DFT results

[LDA] CdI2-type hafnium disulfide, ultrathin sheet, 3 layers: ionization energy = 6.49 eV
[LDA] SnSb2Te4 (R-3m), sheet, 2 layers: ionization energy = 4.92 eV
[PBEsol] orthorhombic lanthanum tantalate (0 1 0), 22.0 Å film: ionization energy = 6.31 eV
[PBEsol] rock-salt RbBr (Fm-3m), (001) surface, 6.8 Å film: ionization energy = 5.87 eV
[HSEsol] As2Se3 (P21/c), sheet, 2 layers: ionization energy = 5.64 eV
[LDA] trigonal Al2NP (11-20) (P3m1, #156), 6.9 Å film: ionization energy = 5.40 eV
[r2SCAN+D3(BJ)-ATM] GaTeCl (Pnnm), sheet, 1 layer: ionization energy = 6.84 eV
[HSE06] rhombohedral Al2CTe (11-20) (R3m, #160), 5.4 Å film (remark: doubtful: the step to a band edge, which was taken from another method's bands, may not hold here): ionization energy = 4.79 eV
[HSEsol] CdHgSSe (P3m1), (11-20) surface, 6.5 Å film: ionization energy = 6.42 eV
[PBEsol] rhombohedral Sb (R-3m), (0001) surface, 3.7 Å film: ionization energy = 5.11 eV
[PBEsol] Li3AgPCl (R3m), (11-20) surface, 14.2 Å film: ionization energy = 4.36 eV
[PBE+D3(BJ)] monoclinic ZrPtSe4 (P2/m, #10), ultrathin sheet, 1 layer: ionization energy = 4.98 eV